Computed values

With DFT (r2SCAN), we obtain for N at the bcc W Σ5 (310)[001] symmetric tilt GB (one solute atom per 0.79 nm²) (remark: not checked against measurements) a free-surface segregation energy from an interstitial site in bulk W (negative if bound) (solute at its most stable site on either fracture surface) of -3.97 eV.